Simulation summary

Cd$_4$Hg$_3$SeTe$_6$ (P1), neutral tellurium vacancy defect (Vac$_\text{Te}$) (site 3 of 6), 28-atom cell, from the pure elements by HSE06 hybrid DFT -> formation energy 1.91 eV
La$_6$PtS$_2$Se$_3$ (P$\bar{1}$), neutral lanthanum vacancy defect (Vac$_\text{La}$) (next to 2 Pt, 1 S and 3 Se), 36-atom cell, from the pure elements by DFT (PBEsol) -> formation energy 3.26 eV
Mg2Nb2O7 (P-1), neutral O vacancy (site 5 of 7), 44-atom cell, from the pure elements by HSE06 hybrid DFT -> formation energy 5.65 eV
La-Ti-Pd compound La$_3$TiPd$_{12}$ (P4/mmm), neutral palladium vacancy defect (Vac$_\text{Pd}$) (site 1 of 5), 32-atom cell, from the pure elements by DFT (PBEsol) -> formation energy 1.41 eV
ScAlN2 (P2/m), neutral H interstitial, 24-atom cell, from the pure elements by PET-OMat-S (machine-learned potential) -> formation energy 1.88 eV
Sc$_6$NbO$_{12}$ (scandium niobium oxide) (R$\bar{3}$), neutral niobium-on-scandium antisite defect (Nb$_\text{Sc}$), 38-atom cell, from the pure elements by HSE06 hybrid DFT (remark: doubtful: it includes the strain energy of another functional's geometry) -> formation energy -4.52 eV
CdGa5Al5O16 (Cm), neutral O vacancy (site 12 of 12), 27-atom cell, from the pure elements by r2SCAN meta-GGA -> formation energy 5.12 eV
LiLuTe$_2$ (lithium lutetium telluride) (P$\bar{3}$m1), neutral tellurium vacancy defect (Vac$_\text{Te}$), 36-atom cell, from the pure elements by r2SCAN meta-GGA -> formation energy 4.31 eV
Ag$_{14}$GaGe (silver gallium germanide) (Amm2), neutral oxygen in an interstitial position (O$_\text{i}$), 32-atom cell, from the pure elements by HSE06 hybrid DFT (remark: doubtful: it includes the strain energy of another functional's geometry) -> formation energy -0.71 eV
WAlN$_2$ (tungsten aluminum nitride) (P3m1), neutral aluminum vacancy defect (Vac$_\text{Al}$) (site 1 of 2), 32-atom cell, from the pure elements by DFT (PBEsol) -> formation energy 5.32 eV
Hf$_6$NS (P$\bar{3}$1c), neutral krypton in an interstitial position (Kr$_\text{i}$), 32-atom cell, from the pure elements by PET-OMAD-S (machine-learned potential) -> formation energy 6.05 eV
ScPdSi (scandium palladium silicide) (P31m), neutral palladium vacancy defect (Vac$_\text{Pd}$), 27-atom cell, from the pure elements by PET-OMat-S (machine-learned potential) -> formation energy 2.43 eV
YAgW2O8 (C2/m), neutral W vacancy (6-fold site), 24-atom cell, from the pure elements by DFT (PBEsol) -> formation energy 11.31 eV
AsHfSbZr (P6$_3$mc), neutral antimony-on-arsenic antisite defect (Sb$_\text{As}$), 32-atom cell, from the pure elements by DFT (PBEsol) -> formation energy 1.55 eV
Ru-Rh-Al compound RuRh$_2$Al$_3$ (P4/mmm), neutral aluminum vacancy defect (Vac$_\text{Al}$) (14-fold site), 24-atom cell, from the pure elements by HSE06 hybrid DFT (remark: doubtful: it includes the strain energy of another functional's geometry) -> formation energy 5.04 eV
BaFe2Al9 (P6/mmm), neutral Al-on-Fe antisite, 24-atom cell, from the pure elements by HSE06 hybrid DFT (remark: doubtful: it includes the strain energy of another functional's geometry) -> formation energy 0.66 eV